First-principles data

We ran counterpoise-corrected MP2/CBS with CCSD(T) correction for pairs on (HF)(HCl)4 and found that its relative non-additivity ΔE_nonadd/ΔE_int is 33.2 % and its binding energy of the most weakly bound molecule is 27.3 kJ mol⁻¹.

We ran r2SCAN on Th2Ru2Al (Immm) and found that its enthalpy of formation is -0.6 eV/atom.

We ran r2SCAN+rVV10 on MoBS3 (P-3m1) and found that its total magnetic moment per atom is 0.0 Bohr magnetons per atom.

We ran PBE on hcp Os and found that its enthalpy of formation is 0.0 eV/atom.

We ran r2SCAN, of the electrons alone, at long wavelengths on Cu3VSe4 (P-43m) and found that its refractive index is 2.832 and its birefringence δ is 0.000.

We ran VASP (PBE) on SiC (wurtzite, doping 5E+16 cm⁻³, layer thickness 10 µm) and found that its reverse breakdown voltage VBR is 223 V, its E-field for an electron avalanche coefficient of 10⁴ cm⁻¹ is 1.77 MV/cm, its electron drift velocity vn at electrical breakdown is 1.10 10⁷ cm/s and its hole impact-ionization threshold Eth is 3.66 eV.

When the (001) surface of ErFe2Si2 (I4/mmm) is calculated with RPBE (remark: relaxed again to a c axis 8% shorter than its try's), the ΔE_H (RPBE) is -0.19 eV, the ΔE_N (RPBE) is 0.15 eV and the RPBE adsorption energy difference E_ads(H) − E_ads(N) is -0.34 eV.

When the −1%-strained O-bridged Si dimer structure terminated by F (left) and Br (right) is calculated with PBE, the energy cost of strain and steric crowding is 0.24 eV per dimer and the ionization energy EI is 5.75 eV.